{"compound": "B20 OsSi", "system": "(001) facet, slab thickness = 9.5 Å", "method": "PW91", "calculated energy band gap [eV]": 0.00, "measured": "bulk OsSi (cubic FeSi type, P213): band gap 0.34 eV (300 K)"}
{"compound": "Mo3Se2S4", "system": "free-standing 2D crystal", "method": "HSE06", "calculated energy band gap [eV]": 2.06}